First-principles data

wurtzite AlN, osmium-on-aluminum substitution, charge 0, spin 1/2, about Cs symmetry, nucleus: Al with 4 N at 1.85 to 1.89 Å, 3.26 Å from the atom with the most spin, mean of 2 alike | PBEsol on HSE06 geometries (remark: the isotropic part lacks core polarization) | isotropic ²⁷Al hyperfine coupling a: 38.8 MHz | axial ²⁷Al hyperfine coupling b (A∥ = a + 2b): 2.25 MHz